DFT results

AsVO4 (I41/amd); DFT (LDA); volume: 11.8 Å³ per atom
calcium aluminum oxide (Ca3AlO) (Pm-3m), -1% uniaxial strain along [110]; DFT-PBEsol (remark: doubtful: the k-mesh, or the interpolation on it, may be too coarse); volume: 21.8 Å³ per atom